Computed values

r2SCAN+rVV10 predicts that SiCl4 adsorbed on bare Si(111), with adatoms and rest atoms (2×2) (coverage 0.65 per nm², intact) (remark: at best metastable, as a reacted form is lower in r2SCAN+rVV10) has a deformation energy of the substrate of 0.00 eV, a molecular deformation energy on adsorption of 0.00 eV, an interaction energy of the deformed adsorbate and surface of -0.48 eV, an adsorption energy contribution from nonlocal vdW correlation of -0.31 eV, a zero-point vibrational energy difference upon adsorption of 0.01 eV and a harmonic wavenumber of the highest-frequency adsorbate mode of 614 cm-1.
B2GP-PLYP-D3(BJ)//ωB97X-D3(BJ) predicts that the gas-phase dissociative electron attachment e⁻ + MoOCl(NEt2) → MoO(NEt2)⁻ + Cl (remark: not checked against measurements; a ground state's spin is unsure; spin-contaminated) has a thermochemical threshold Eth(0 K) of 3.79 eV.